Formula  Space group  System  Functional  Remark  Activation energy of diffusion at a fixed vacancy concentration [eV]
HfC (hafnium carbide)  No. 225  Au diffusion via vacancies, on Hf's site, paired with a vacancy of Hf  r2SCAN  this method missed its lab check; an upper bound; a lower path may be missing  1.77